We ran r2SCAN, quasi-harmonic to first order on tetragonal Be₂SiO₄ (beryllium silicate) (I4̄2d, #122) and found that its r2SCAN-calculated average linear thermal expansivity at T = 300 K is 3.8 10⁻⁶/K, its r2SCAN average linear TEC in the range 300–1000 K is 6.4 10⁻⁶/K, its thermodynamic Gruneisen parameter γth at T = 300 K from the r2SCAN meta-GGA is 0.81 and its isochoric temperature derivative of pressure at 300 K from r2SCAN is 2.26 MPa/K. Experiment gives Be2SiO4 (phenacite, R-3) a linear thermal expansion coefficient of 6.4 10⁻⁶/K and a Grüneisen parameter of 1.02 (high-temperature limit, thermal expansion).

We ran r²SCAN on orthorhombic Li₂HfWN₄ (Pmn2₁, #31) and found that its formation energy per atom is -1.13 eV/atom.

We ran r2SCAN+U on NaAg3PbNiO6 (P312) and found that its volumetric mass density is 7.20 g/cm³.

When monoclinic K₃NaMg₂Si₂O₈ (Pc, #7) is calculated with r2SCAN+rVV10, the bulk elastic modulus is 68 GPa.

When rhombohedral Cs₈In₂₇Sb₁₉ (R3, #146) is calculated with r2SCAN+rVV10, the atomic volume is 34.8 Å^3/atom.

When AlBN2 (I-42d) is calculated with r²SCAN, the electronic dielectric constant is 4.51, the frequency of the softest optical mode at the Brillouin-zone center is 420 cm-1, the ω_max(Γ) with LO–TO splitting is 1094 cm-1 and the mean infrared-active phonon frequency is 662 cm-1.

We ran r2SCAN+rVV10 on orthorhombic NbNiTe₅ (Cmcm, #63) and found that its atomic volume is 26.6 Å^3/atom.

When IrBe2 (Cmcm) is calculated with G₀W₀@r2SCAN, the τe at 2 eV (G₀W₀) is 18.0 fs, the G0W0 electron inelastic scattering length at 2 eV is 8.7 nm, the G0W0 electron inelastic scattering length at 5 eV is 2.4 nm, the hot-hole lifetime at 2 eV (G0W0) is 8.0 fs and the hole IMFP at 2 eV (G0W0) is 3.0 nm.

When NiAs-type MgPo (P63/mmc) is calculated with strained cells' stresses (r2SCAN+rVV10), the longitudinal modulus CL as entered in AMSET is 72 GPa.

When the (0001) surface of Li2BeNb4O8 (R-3m) is calculated with r²SCAN, the ionization potential is 3.97 eV.

When a (131) slab of orthorhombic Ta₂NbB₂ (Cmmm, #65) is calculated with r²SCAN, the E_surf is 3.36 J/m2.

We ran r²SCAN on Sr3WO6 (P21/c) (temperature: 300) and found that its κph ∥ c (300 K, BTE, r2SCAN) is 1.47 W m-1 K-1.